LaAlMoO6 [P312] by DFT (r2SCAN) -> occupation n_5d per La atom 1.0, occupied La 5d band center relative to the valence band maximum -2.58 eV, occupation n_4f per La atom 0.2, occupied La 4f band center relative to the valence band maximum -1.41 eV, occupation n_3p per Al atom 0.6, occupied Al 3p band center relative to the valence band maximum -3.52 eV
Cu2PdSe3 [C2/m, monoclinic] by DFT (r2SCAN) -> ΔHf -0.19 eV atom⁻¹
La2PtGa10 [I4/mmm, tetragonal] by DFT (r2SCAN) -> unscreened Drude plasma energy 3.46 eV, lowest bare plasma energy over all polarisations 2.39 eV, lowest plasmon energy 13.83 eV, plasmonic figure of merit −ε′/ε″ at 633 nm 0.11, absorptance averaged over the solar spectrum in the opaque limit 37 %, daylight transmission at 10 nm thickness 16 %
C6H16N2O7P2Zn [P-1, triclinic] by r²SCAN+rVV10 shifted to the HSE06 gap -> n(0) 1.62, ion-clamped dielectric constant 2.62, optical constant n at 589 nm 1.63, zero-frequency electronic birefringence Δn(0) 0.018, optical birefringence at 589 nm 0.019, Abbe value 73
HfMoCr4 [F-43m, cubic] by DFT (r2SCAN) -> unscreened Drude plasma energy 4.01 eV, lowest plasmon energy 10.33 eV, absorptance averaged over the solar spectrum in the opaque limit 37 %, daylight transmission at 10 nm thickness 8 %, mean imaginary part of the interband dielectric function from 800 to 2500 nm 36
LiGaCl4 [P21/c] by DFT (r2SCAN) -> 46 component of the elastic stiffness tensor in Voigt notation -0.1 GPa
ordered CaGe0.5Si0.5N2 [I-4, tetragonal] by DFT (r2SCAN) -> 16 component of the elastic stiffness tensor in Voigt notation 0.0 GPa
CaPt4Zn8 [I4/mmm] by DFT (r2SCAN) -> avg. Bader charge (Ca) 1.43 e, avg. Bader charge (Pt) -1.03 e, avg. Bader charge (Zn) 0.33 e